First-principles data

Formula & Symmetry & Case & Method & Remark & Result \\
\hline
monoclinic BiSb3Se2Te4 & Cm, no. 8 & - & MACE-MPA-0+D3(BJ) (machine-learned potential) & - & bulk modulus B_0 34 GPa \\
orthorhombic Pd2GeSi (100) & Pmn2_1, no. 31 & thickness t = 6.9 Å & WC & doubtful: it includes the strain energy of another functional's geometry & surface energy γ 1.42 J/m² \\